Compound & Space group & Case & Functional & Remark & H$_2$O dissociated-state energy with the fragments next to each other (r2SCAN meta-GGA) [eV] \\
\hline
monoclinic Au1 Ir2 Pd1 Rh1 Zr1 & C2/m, monoclinic & (001) surface plane & r²SCAN & on (001), next to Au and Pd & 0.97 \\